Computed values

DFT (r2SCAN) predicts that Ag₂B₂Se₃S (C2) has a root-mean-square displacement of Ag along one axis at 298 K of 0.148 Å, a root-mean-square displacement of B along one axis at 298 K of 0.093 Å, a root-mean-square displacement of Se along one axis at 298 K of 0.099 Å and a root-mean-square displacement of S along one axis at 298 K of 0.094 Å. DFT (r2SCAN) predicts that Ag2BeSiS4 (I-4) has a root-mean-square displacement of Ag along one axis at 298 K of 0.153 Å, a root-mean-square displacement of Be along one axis at 298 K of 0.106 Å, a root-mean-square displacement of Si along one axis at 298 K of 0.088 Å and a root-mean-square displacement of S along one axis at 298 K of 0.102 Å. DFT (r2SCAN) predicts that NaEuCu2F8 (I422) has a root-mean-square displacement of Na along one axis at 298 K of 0.117 Å, a root-mean-square displacement of Eu along one axis at 298 K of 0.080 Å, a root-mean-square displacement of Cu along one axis at 298 K of 0.094 Å and a root-mean-square displacement of F along one axis at 298 K of 0.119 Å. DFT (r2SCAN) predicts that Ag₂As₂O₇ (Fd3̄m) has a root-mean-square displacement of Ag along one axis at 298 K of 0.073 Å, a root-mean-square displacement of As along one axis at 298 K of 0.053 Å and a root-mean-square displacement of O along one axis at 298 K of 0.079 Å. DFT (r2SCAN) gives BaTiGe2O7 (C2) a root-mean-square displacement of Ba along one axis at 298 K of 0.084 Å, a root-mean-square displacement of Ti along one axis at 298 K of 0.070 Å, a root-mean-square displacement of Ge along one axis at 298 K of 0.066 Å and a root-mean-square displacement of O along one axis at 298 K of 0.094 Å. DFT (r2SCAN) gives ZnSe (R3m) a root-mean-square displacement of Zn along one axis at 298 K of 0.113 Å and a root-mean-square displacement of Se along one axis at 298 K of 0.098 Å. DFT (r2SCAN) gives Y₃O₂(SeO₃)₂Cl (Pnma) a root-mean-square displacement of Y along one axis at 298 K of 0.080 Å, a root-mean-square displacement of Se along one axis at 298 K of 0.088 Å, a root-mean-square displacement of Cl along one axis at 298 K of 0.107 Å and a root-mean-square displacement of O along one axis at 298 K of 0.104 Å. r2SCAN+rVV10 predicts that MgAl₂Te₃Se (P1) has a root-mean-square displacement of Mg along one axis at 298 K of 0.130 Å, a root-mean-square displacement of Al along one axis at 298 K of 0.114 Å, a root-mean-square displacement of Te along one axis at 298 K of 0.116 Å and a root-mean-square displacement of Se along one axis at 298 K of 0.116 Å. DFT (r2SCAN) gives Li₂Ag₂TiS₄ (I4̄2m) a root-mean-square displacement of Li along one axis at 298 K of 0.165 Å, a root-mean-square displacement of Ag along one axis at 298 K of 0.171 Å, a root-mean-square displacement of Ti along one axis at 298 K of 0.096 Å and a root-mean-square displacement of S along one axis at 298 K of 0.127 Å. DFT (r2SCAN) gives AgAlSiS₄ (I4̄) a root-mean-square displacement of Ag along one axis at 298 K of 0.148 Å, a root-mean-square displacement of Al along one axis at 298 K of 0.098 Å, a root-mean-square displacement of Si along one axis at 298 K of 0.095 Å and a root-mean-square displacement of S along one axis at 298 K of 0.109 Å. DFT (r2SCAN) predicts that Nb₃O₇F (Cm) has a root-mean-square displacement of Nb along one axis at 298 K of 0.056 Å, a root-mean-square displacement of O along one axis at 298 K of 0.087 Å and a root-mean-square displacement of F along one axis at 298 K of 0.099 Å. r2SCAN+rVV10 predicts that SrGeSe2 (Pmc21) has a root-mean-square displacement of Sr along one axis at 298 K of 0.101 Å, a root-mean-square displacement of Ge along one axis at 298 K of 0.111 Å and a root-mean-square displacement of Se along one axis at 298 K of 0.102 Å. r2SCAN+rVV10 predicts that TeS (P2₁2₁2₁) has a root-mean-square displacement of Te along one axis at 298 K of 0.175 Å and a root-mean-square displacement of S along one axis at 298 K of 0.194 Å. DFT (r2SCAN) predicts that MnAl₂SeS₃ (P1) has a root-mean-square displacement of Mn along one axis at 298 K of 0.114 Å, a root-mean-square displacement of Al along one axis at 298 K of 0.099 Å, a root-mean-square displacement of Se along one axis at 298 K of 0.104 Å and a root-mean-square displacement of S along one axis at 298 K of 0.104 Å. r2SCAN+U gives Mg₂MnWO₆ (R3) a root-mean-square displacement of Mg along one axis at 298 K of 0.076 Å, a root-mean-square displacement of Mn along one axis at 298 K of 0.076 Å, a root-mean-square displacement of W along one axis at 298 K of 0.057 Å and a root-mean-square displacement of O along one axis at 298 K of 0.076 Å. DFT (r2SCAN) predicts that Zn₂SiO₄-II has a root-mean-square displacement of Zn along one axis at 298 K of 0.084 Å, a root-mean-square displacement of Si along one axis at 298 K of 0.068 Å and a root-mean-square displacement of O along one axis at 298 K of 0.085 Å.